Simulation summary

[DFT (LDA)] CdHgTe₂ (space group P3m1, No. 156), (112̄0)-oriented surface, 6.8 Å slab: electron affinity = 4.06 eV
[LAK] Mo₂Se₂STe, 2D sheet: ionization potential = 5.38 eV
[SevenNet-0 (machine-learned potential)] TiPdGe (space group P6̄2m, No. 189): energy of formation = -0.73 eV per atom
[PBE+D3(BJ)] WMo₃S₆Se₂ (space group P3m1, No. 156), neutral S-on-Se antisite defect (next to 3 Mo), 36-atom cell, chemical potentials of the pure elements: defect formation energy = -0.55 eV